bare Al(111) surface, ordered monolayer of the phosphonic acid C12H27O3P (R-PO(OH)2 → RPO3H* + ½ H2, R = dodecyl) by BEEF-vdW on rev-vdW-DF2 geometries (remark: this kind of calculation missed its lab check) → most stable coverage by energy per molecule (among 3.63, 4.15 and 4.84) 3.63 molecules/nm²
bare Ni(111) surface, ordered monolayer of the amine C10H6F17N (R-NH2 → RNH2*, R = 1H,1H,2H,2H-perfluorodecyl) by optB88-vdW on rev-vdW-DF2 geometries (remark: this kind of calculation missed its lab check) → most stable coverage by energy per molecule (among 2.4, 2.75 and 3.21) 2.40 molecules/nm²
bare rutile SnO2(110), ordered monolayer of the carboxylic acid C9H18O2 (R-COOH → RCOO* + H*, R = octyl, H* on a surface anion) by BEEF-vdW on rev-vdW-DF2 geometries (remark: this kind of calculation missed its lab check; sensitive to the slab's thickness; at one density or more, not every molecule is bonded to the surface; at one density or more, protons moved, so the layer isn't quite the equation's product) → most stable coverage by energy per molecule (among 2.33, 3.11 and 4.66) 2.33 molecules/nm²